- SrRh2Al2 [P4/nmm]: r2SCAN lightness in the CIE L*a*b* color space 81, CIELAB a* (+ red, − green) 1, CIELAB yellow-blue coordinate b* 2, C* (CIELAB color) 2
- hexagonal Fe6 Si6 Y1 [P6/mmm]: r2SCAN Fermi-level DOS projected onto Y 4d orbitals (per eV per Y atom) 0.51, Fermi-level DOS projected onto Fe 3d orbitals (per eV per Fe atom) 0.47, Fermi-level DOS projected onto Si 3p orbitals (per eV per Si atom) 0.12
- cubic Np1 Si3 [Pm3̄m]: r2SCAN real part ε_1 of the complex permittivity for 633 nm light -10, imaginary part of the dielectric function at 633 nm 47
- trigonal Np1 O6 Sc1 Zn1 [P3̄1c]: r2SCAN m_h* (ab plane) 2.9 m_e, hole effective mass along [001] 2.8 m_e
- tetragonal Ba1 Mn1 Pr2 S5 [I4/mcm]: r2SCAN modulus of rigidity 32.5 GPa, Young's modulus of elasticity 83.0 GPa, Poisson's ratio 0.28, density ρ 4.82 g/cm^3, bulk modulus (K) 61.9 GPa, universal anisotropy index A^U 0.08
- triclinic C₈H₁₂BClN₄Se₂Zn [P1̄]: r2SCAN+rVV10 ⟨q_Bader⟩(Zn) 0.95 e, ⟨q_Bader⟩(B) 2.07 e, ⟨q_Bader⟩(C) 0.49 e, ⟨q_Bader⟩(N) -1.41 e, ⟨q_Bader⟩(H) -0.02 e, ⟨q_Bader⟩(Se) -0.16 e
- orthorhombic Ca1 In4 Ni1 [Cmcm]: r2SCAN elastic stiffness constant C44 32.0 GPa, elastic stiffness constant C55 42.8 GPa, elastic stiffness constant C66 30.7 GPa
- Ba2Al2S5 [C2/c]: r2SCAN+rVV10 modulus of rigidity 18.7 GPa, Young's modulus of elasticity 48.6 GPa, Poisson's ratio 0.30, density ρ 3.53 g/cm^3, bulk modulus (K) 39.0 GPa, universal anisotropy index A^U 0.99